DFT results

When Sb6TeSe5 [P3m1] is calculated with SevenNet-l3i5 (machine-learned potential) (remark: doubtful: it includes the strain energy of another functional's geometry), the formation enthalpy is -0.2 eV atom⁻¹. We ran DFT-LDA on SnC [P3m1] (remark: doubtful: it includes the strain energy of another functional's geometry) and found that its formation enthalpy is 0.8 eV atom⁻¹. We ran r²SCAN on Pt₂P [Fm-3m] and found that its formation enthalpy is -0.2 eV atom⁻¹. We ran r2SCAN+rVV10 on ScInSe₂Te [R3m] (remark: doubtful: it includes the strain energy of another functional's geometry) and found that its formation enthalpy is -1.1 eV atom⁻¹.